Simulation summary

Task: estimate the r2SCAN+rVV10 result for a short-circuited CoSi2(001)/Hf0.5Zr0.5O2(001)/CoSi2(001) capacitor with a ferroelectric Pca2_1 film and Si-terminated electrodes (8 cation planes thick, ordered alloy, fluorite-type CoSi2 strained to fit the film, abrupt single-domain model, polarization counted from cubic fluorite, with 1/2 O removed for each outermost cation at its top interface, polarized away from the top interface, at the interface that the polarization points toward) (remark: not checked against measurements; the electrode is strained by up to 5.1%).
Answer: surface density of contacts between the film's O and the electrode's Si 7.6 per nm², d_min(O_film–Si_electrode) 1.73 Å, average contact length d_avg from oxygen in the film to silicon in the electrode 1.73 Å, surface density of contacts between the film's Hf and the electrode's Si 15.1 per nm², d_min(Hf_film–Si_electrode) 2.83 Å and average contact length d_avg from hafnium in the film to silicon in the electrode 2.97 Å